Computed values

Formula, Symmetry, System, Method, Remark, Result
Co3PdNi3, "I4mm, tetragonal", -, GGA-PBEsol, -, DOS within ~0.2 eV of EF 1.158 states/eV per atom; spin polarization ratio near the Fermi energy -72.35 %; largest single-site spin moment (m_max) 1.801 μ_B
BaAg2GaGe, "P4/nmm, tetragonal", -, GGA-PBEsol, doubtful, DOS within ~0.2 eV of EF 0.495 states/eV per atom
BaIn4Sb2, "C2/m, monoclinic", -, mTASK, -, DOS within ~0.2 eV of EF 0.225 states/eV per atom
Ni2HfGe2, "P4/nmm, tetragonal", "(100) surface, 7.5 Å slab", HSE, -, DOS within ~0.2 eV of EF 0.389 states/eV per atom